{"formula": "P63mc ZnO containing 1.2×10²¹ cm⁻³ of Hf_Zn substitutional defects (2.78% of Zn sites)", "case": "neutral dopants in a periodic supercell, undoped r2SCAN lattice parameters, without SOC", "xc": "HSE06 on r²SCAN geometries", "remark": "this method missed its lab check", "rise of the absorption edge (undoped host with as many electrons in rigid bands) [eV]": 1.887, "optical effective mass (undoped host with as many electrons in rigid bands) [m_e]": 0.533, "unscreened plasma energy (undoped host with as many electrons in rigid bands) [eV]": 2.47}
{"formula": "InP (F-43m) with Si on 6.25% of the In sites (1.2×10²¹ cm⁻³)", "case": "periodic array of neutral dopants, at the undoped r2SCAN+rVV10 lattice, no spin-orbit coupling", "xc": "HSE06 on r²SCAN geometries", "remark": "this method missed its lab check; the sampled k-points may miss some valleys", "rise of the absorption edge (undoped host with as many electrons in jellium) [eV]": 1.182, "optical effective mass (undoped host with as many electrons in jellium) [m_e]": 0.290, "unscreened plasma energy (undoped host with as many electrons in jellium) [eV]": 2.41}
{"formula": "zirconium-doped β-Ga2O3 (C2/m) at a doping level of 6.3×10²⁰ cm⁻³ (1.67% of the gallium sites)", "case": "neutral impurity under periodic boundary conditions, site surrounded by 6 O, cell held at the undoped r2SCAN lattice, without spin-orbit coupling", "xc": "r²SCAN", "remark": "the same calculation in HSE06 missed its lab check", "rise of the absorption edge (undoped host with as many electrons in rigid bands) [eV]": 0.845, "optical effective mass (undoped host with as many electrons in rigid bands) [m_e]": 0.390, "unscreened plasma energy (undoped host with as many electrons in rigid bands) [eV]": 1.50}
{"formula": "P63mc GaN containing 1.2×10²¹ cm⁻³ of Si_Ga substitutional defects (2.78% of Ga sites)", "case": "neutral dopants in a periodic supercell, undoped r2SCAN lattice parameters, without SOC", "xc": "LAK on r²SCAN geometries", "remark": "the same calculation in HSE06 missed its lab check", "rise of the absorption edge (undoped host with as many electrons in rigid bands) [eV]": 1.488, "optical effective mass (undoped host with as many electrons in rigid bands) [m_e]": 0.460, "unscreened plasma energy (undoped host with as many electrons in rigid bands) [eV]": 1.91}
{"formula": "InAs (F-43m) with C replacing 1.56% of the As atoms (2.8×10²⁰ cm⁻³)", "case": "regular array of uncharged dopant atoms, r2SCAN+rVV10-optimized cell of the undoped host, spin-orbit effects omitted", "xc": "TASK on r²SCAN geometries", "remark": "the same calculation in HSE06 missed its lab check", "rise of the absorption edge [eV]": 0.185, "optical effective mass of the holes [m_e]": 0.459, "unscreened plasma energy [eV]": 0.913}
{"formula": "GaAs (F-43m) with Se on 3.7% of the As sites (8.1×10²⁰ cm⁻³)", "case": "periodic array of neutral dopants, at the undoped r2SCAN lattice, no spin-orbit coupling", "xc": "r²SCAN", "remark": "the same calculation in HSE06 missed its lab check; the sampled k-points may miss some valleys", "rise of the absorption edge (undoped host with as many electrons in jellium) [eV]": 0.814, "optical effective mass (undoped host with as many electrons in jellium) [m_e]": 0.204, "unscreened plasma energy (undoped host with as many electrons in jellium) [eV]": 2.35}
{"formula": "P63mc ZnO containing 2.6×10²¹ cm⁻³ of I_O substitutional defects (6.25% of O sites)", "case": "neutral dopants in a periodic supercell, undoped r2SCAN lattice parameters, without SOC", "xc": "HSE06 on r²SCAN geometries", "remark": "this method missed its lab check", "rise of the absorption edge (undoped host with as many electrons in rigid bands) [eV]": 1.999, "optical effective mass (undoped host with as many electrons in rigid bands) [m_e]": 0.550, "unscreened plasma energy (undoped host with as many electrons in rigid bands) [eV]": 2.57}
{"formula": "ZnO (P63mc) with Mo on 2.08% of the Zn sites (8.8×10²⁰ cm⁻³)", "case": "periodic array of neutral dopants, at the undoped r2SCAN lattice, no spin-orbit coupling", "xc": "TASK on r²SCAN geometries", "remark": "the same calculation in HSE06 missed its lab check", "rise of the absorption edge (undoped host with as many electrons in rigid bands) [eV]": 1.584, "optical effective mass (undoped host with as many electrons in rigid bands) [m_e]": 0.506, "unscreened plasma energy (undoped host with as many electrons in rigid bands) [eV]": 2.19}
{"formula": "GaAs (F-43m) with Si replacing 3.12% of the As atoms (6.9×10²⁰ cm⁻³)", "case": "neutral dopants in a periodic supercell, undoped r2SCAN lattice parameters, without SOC", "xc": "r²SCAN", "remark": "the same calculation in HSE06 missed its lab check", "rise of the absorption edge (undoped host with as many holes in rigid bands) [eV]": 0.417, "optical effective mass (undoped host with as many holes in rigid bands) [m_e]": 0.409, "unscreened plasma energy (undoped host with as many holes in rigid bands) [eV]": 1.52}
{"formula": "Fd-3m Ge_(1−x)Bi_x with x = 0.781% (3.4×10²⁰ substitutional Bi atoms per cm³)", "case": "periodic dopants in the neutral charge state, undoped r2SCAN lattice vectors, spin-orbit effects omitted, bottom of the conduction band taken at L", "xc": "HSE06 on r²SCAN geometries", "remark": "this method missed its lab check", "rise of the absorption edge (undoped host with as many electrons in rigid bands) [eV]": 0.358, "optical effective mass (undoped host with as many electrons in rigid bands) [m_e]": 0.146, "unscreened plasma energy (undoped host with as many electrons in rigid bands) [eV]": 1.80}
{"formula": "rhombohedral InGaZnO4 (R3m) with F substituting for 6.25% of the O (3.1×10²¹ dopants per cm³)", "case": "crystal with Ga and Zn in separate layers, periodic array of neutral dopants, site beside 1 Ga and 3 Zn, at the undoped r2SCAN lattice, site symmetry 3m, no spin-orbit coupling", "xc": "LAK on r²SCAN geometries", "remark": "the same calculation in HSE06 missed its lab check; another form is close in energy, and other methods may prefer it", "rise of the absorption edge (undoped host with as many electrons in rigid bands) [eV]": 1.960, "optical effective mass (undoped host with as many electrons in rigid bands) [m_e]": 0.646, "unscreened plasma energy (undoped host with as many electrons in rigid bands) [eV]": 2.56}
{"formula": "Fd-3m Ge_(1−x)Tl_x with x = 0.781% (3.4×10²⁰ substitutional Tl atoms per cm³)", "case": "periodic dopants in the neutral charge state, undoped r2SCAN lattice vectors, spin-orbit effects omitted, bottom of the conduction band taken at L", "xc": "TASK on r²SCAN geometries", "remark": "the same calculation in HSE06 missed its lab check", "rise of the absorption edge [eV]": 0.349, "optical effective mass of the holes [m_e]": 0.261, "unscreened plasma energy [eV]": 1.34}
{"formula": "P63mc ZnO containing 1.2×10²¹ cm⁻³ of Ge_Zn substitutional defects (2.78% of Zn sites)", "case": "neutral dopants in a periodic supercell, undoped r2SCAN lattice parameters, without SOC", "xc": "LAK on r²SCAN geometries", "remark": "the same calculation in HSE06 missed its lab check", "rise of the absorption edge (undoped host with as many electrons in rigid bands) [eV]": 1.856, "optical effective mass (undoped host with as many electrons in rigid bands) [m_e]": 0.561, "unscreened plasma energy (undoped host with as many electrons in rigid bands) [eV]": 2.40}
{"formula": "GaAs (F-43m) with a substitutional tin concentration of 1.4×10²¹ cm⁻³ (6.25% of the gallium sublattice)", "case": "neutral dopants in a periodic supercell, undoped r2SCAN lattice parameters, without SOC", "xc": "LAK on r²SCAN geometries", "remark": "the same calculation in HSE06 missed its lab check; the sampled k-points may miss some valleys", "rise of the absorption edge (undoped host with as many electrons in jellium) [eV]": 0.743, "optical effective mass (undoped host with as many electrons in jellium) [m_e]": 0.248, "unscreened plasma energy (undoped host with as many electrons in jellium) [eV]": 2.76}
{"formula": "GaAs (F-43m) with C replacing 3.7% of the As atoms (8.1×10²⁰ cm⁻³)", "case": "neutral dopants in a periodic supercell, undoped r2SCAN lattice parameters, without SOC", "xc": "HSE06 on r²SCAN geometries", "remark": "this method missed its lab check", "rise of the absorption edge [eV]": 0.221, "optical effective mass of the holes [m_e]": 0.414, "unscreened plasma energy [eV]": 1.65}
{"formula": "GaAs (F-43m) with Se replacing 1.56% of the As atoms (3.4×10²⁰ cm⁻³)", "case": "neutral dopants in a periodic supercell, undoped r2SCAN lattice parameters, without SOC", "xc": "LAK on r²SCAN geometries", "remark": "the same calculation in HSE06 missed its lab check", "rise of the absorption edge (undoped host with as many electrons in rigid bands) [eV]": 0.524, "optical effective mass (undoped host with as many electrons in rigid bands) [m_e]": 0.191, "unscreened plasma energy (undoped host with as many electrons in rigid bands) [eV]": 1.58}
{"formula": "InP (F-43m) with Te replacing 3.12% of the P atoms (6.1×10²⁰ cm⁻³)", "case": "regular array of uncharged dopant atoms, r2SCAN+rVV10-optimized cell of the undoped host, spin-orbit effects omitted", "xc": "TASK on r²SCAN geometries", "remark": "the same calculation in HSE06 missed its lab check", "rise of the absorption edge (undoped host with as many electrons in rigid bands) [eV]": 0.810, "optical effective mass (undoped host with as many electrons in rigid bands) [m_e]": 0.282, "unscreened plasma energy (undoped host with as many electrons in rigid bands) [eV]": 1.73}
{"formula": "P63mc ZnO containing 2.6×10²¹ cm⁻³ of Al_Zn substitutional defects (6.25% of Zn sites)", "case": "neutral dopants in a periodic supercell, undoped r2SCAN lattice parameters, without SOC", "xc": "TASK on r²SCAN geometries", "remark": "the same calculation in HSE06 missed its lab check", "rise of the absorption edge (undoped host with as many electrons in rigid bands) [eV]": 1.948, "optical effective mass (undoped host with as many electrons in rigid bands) [m_e]": 0.559, "unscreened plasma energy (undoped host with as many electrons in rigid bands) [eV]": 2.55}
{"formula": "rhombohedral InGaZnO4 (R3m) with Hf substituting for 11.1% of the Ga (1.4×10²¹ dopants per cm³)", "case": "Ga/Zn layer-ordered crystal, periodic neutral dopants, pristine r2SCAN cell, no SOC", "xc": "LAK on r²SCAN geometries", "remark": "the same calculation in HSE06 missed its lab check", "rise of the absorption edge (undoped host with as many electrons in rigid bands) [eV]": 1.323, "optical effective mass (undoped host with as many electrons in rigid bands) [m_e]": 0.466, "unscreened plasma energy (undoped host with as many electrons in rigid bands) [eV]": 2.01}
{"formula": "heavily antimony-doped germanium (Fd-3m, 3.12% of sites substituted, 1.4×10²¹ cm⁻³)", "case": "periodic dopants in the neutral charge state, undoped r2SCAN lattice vectors, spin-orbit effects omitted, bottom of the conduction band taken at L", "xc": "r²SCAN", "remark": "the same calculation in HSE06 missed its lab check; the sampled k-points may miss some valleys", "rise of the absorption edge (undoped host with as many electrons in jellium) [eV]": 0.621, "optical effective mass (undoped host with as many electrons in jellium) [m_e]": 0.201, "unscreened plasma energy (undoped host with as many electrons in jellium) [eV]": 3.06}
{"formula": "In2O3 (Ia-3) with Hf on 6.25% of the In sites (1.9×10²¹ cm⁻³)", "case": "periodic array of neutral dopants, site beside 6 O, at the undoped r2SCAN lattice, site symmetry 2, no spin-orbit coupling", "xc": "LAK on r²SCAN geometries", "remark": "the same calculation in HSE06 missed its lab check; another form is close in energy, and other methods may prefer it", "rise of the absorption edge (undoped host with as many electrons in rigid bands) [eV]": 1.680, "optical effective mass (undoped host with as many electrons in rigid bands) [m_e]": 0.463, "unscreened plasma energy (undoped host with as many electrons in rigid bands) [eV]": 2.39}
{"formula": "rhombohedral InGaZnO4 (R3m) with Nb substituting for 11.1% of the In (1.4×10²¹ dopants per cm³)", "case": "non-SOC calculation, crystal with distinct Ga and Zn layers, ordered array of charge-neutral dopants, local symmetry Cs, undoped lattice constants from r2SCAN", "xc": "r²SCAN", "remark": "the same calculation in HSE06 missed its lab check; another form is close in energy, and other methods may prefer it", "rise of the absorption edge (undoped host with as many electrons in rigid bands) [eV]": 1.350, "optical effective mass (undoped host with as many electrons in rigid bands) [m_e]": 0.467, "unscreened plasma energy (undoped host with as many electrons in rigid bands) [eV]": 2.01}
{"formula": "Ge (Fd-3m) with Tl on 1.56% of the Ge sites (6.8×10²⁰ cm⁻³)", "case": "periodic array of neutral dopants, at the undoped r2SCAN lattice, no spin-orbit coupling, conduction band edge taken at L", "xc": "r²SCAN", "remark": "the same calculation in HSE06 missed its lab check", "rise of the absorption edge (undoped host with as many holes in jellium) [eV]": 0.644, "optical effective mass (undoped host with as many holes in jellium) [m_e]": 0.288, "unscreened plasma energy (undoped host with as many holes in jellium) [eV]": 1.81}
{"formula": "P63mc GaN containing 1.2×10²¹ cm⁻³ of Se_N substitutional defects (2.78% of N sites)", "case": "neutral dopants in a periodic supercell, undoped r2SCAN lattice parameters, without SOC", "xc": "r²SCAN", "remark": "the same calculation in HSE06 missed its lab check", "rise of the absorption edge (undoped host with as many electrons in rigid bands) [eV]": 1.526, "optical effective mass (undoped host with as many electrons in rigid bands) [m_e]": 0.463, "unscreened plasma energy (undoped host with as many electrons in rigid bands) [eV]": 1.91}
{"formula": "InP (F-43m) with Si on 6.25% of the P sites (1.2×10²¹ cm⁻³)", "case": "periodic array of neutral dopants, at the undoped r2SCAN+rVV10 lattice, no spin-orbit coupling", "xc": "TASK on r²SCAN geometries", "remark": "the same calculation in HSE06 missed its lab check", "rise of the absorption edge (undoped host with as many holes in rigid bands) [eV]": 0.502, "optical effective mass (undoped host with as many holes in rigid bands) [m_e]": 0.520, "unscreened plasma energy (undoped host with as many holes in rigid bands) [eV]": 1.80}
{"formula": "InP (F-43m) with Sn on 6.25% of the In sites (1.2×10²¹ cm⁻³)", "case": "periodic array of neutral dopants, at the undoped r2SCAN+rVV10 lattice, no spin-orbit coupling", "xc": "HSE06 on r²SCAN geometries", "remark": "this method missed its lab check; the sampled k-points may miss some valleys", "rise of the absorption edge (undoped host with as many electrons in jellium) [eV]": 1.182, "optical effective mass (undoped host with as many electrons in jellium) [m_e]": 0.290, "unscreened plasma energy (undoped host with as many electrons in jellium) [eV]": 2.41}
{"formula": "rhombohedral (R3m) InGaZnO4 in which 6.25% of the Ga is replaced by Hf ([Hf] = 7.7×10²⁰ cm⁻³)", "case": "Ga/Zn layer-ordered crystal, periodic neutral dopants, pristine r2SCAN cell, no SOC", "xc": "LAK on r²SCAN geometries", "remark": "the same calculation in HSE06 missed its lab check", "rise of the absorption edge (undoped host with as many electrons in rigid bands) [eV]": 0.979, "optical effective mass (undoped host with as many electrons in rigid bands) [m_e]": 0.394, "unscreened plasma energy (undoped host with as many electrons in rigid bands) [eV]": 1.64}
{"formula": "GaN (space group P63mc) with 1.39% Zn occupancy of the Ga sites (6.1×10²⁰ Zn atoms per cm³)", "case": "neutral dopants in a periodic supercell, undoped r2SCAN lattice parameters, without SOC", "xc": "TASK on r²SCAN geometries", "remark": "the same calculation in HSE06 missed its lab check", "rise of the absorption edge [eV]": 0.072}
{"formula": "ZnO (P63mc) with Ga on 2.78% of the Zn sites (1.2×10²¹ cm⁻³)", "case": "periodic array of neutral dopants, at the undoped r2SCAN lattice, no spin-orbit coupling", "xc": "HSE06 on r²SCAN geometries", "remark": "this method missed its lab check", "rise of the absorption edge (undoped host with as many electrons in rigid bands) [eV]": 1.320, "optical effective mass (undoped host with as many electrons in rigid bands) [m_e]": 0.447, "unscreened plasma energy (undoped host with as many electrons in rigid bands) [eV]": 1.90}
{"formula": "GaAs (F-43m) with Te replacing 1.56% of the As atoms (3.4×10²⁰ cm⁻³)", "case": "neutral dopants in a periodic supercell, undoped r2SCAN lattice parameters, without SOC", "xc": "LAK on r²SCAN geometries", "remark": "the same calculation in HSE06 missed its lab check; the sampled k-points may miss some valleys", "rise of the absorption edge (undoped host with as many electrons in jellium) [eV]": 0.520, "optical effective mass (undoped host with as many electrons in jellium) [m_e]": 0.190, "unscreened plasma energy (undoped host with as many electrons in jellium) [eV]": 1.58}
{"formula": "InAs (F-43m) with Cd replacing 3.7% of the In atoms (6.6×10²⁰ cm⁻³)", "case": "regular array of uncharged dopant atoms, r2SCAN+rVV10-optimized cell of the undoped host, spin-orbit effects omitted", "xc": "r²SCAN", "remark": "the same calculation in HSE06 missed its lab check", "rise of the absorption edge [eV]": 0.416, "optical effective mass of the holes [m_e]": 0.486, "unscreened plasma energy [eV]": 1.37}
{"formula": "InP (F-43m) with S replacing 3.12% of the P atoms (6.1×10²⁰ cm⁻³)", "case": "regular array of uncharged dopant atoms, r2SCAN+rVV10-optimized cell of the undoped host, spin-orbit effects omitted", "xc": "TASK on r²SCAN geometries", "remark": "the same calculation in HSE06 missed its lab check", "rise of the absorption edge (undoped host with as many electrons in rigid bands) [eV]": 0.810, "optical effective mass (undoped host with as many electrons in rigid bands) [m_e]": 0.282, "unscreened plasma energy (undoped host with as many electrons in rigid bands) [eV]": 1.73}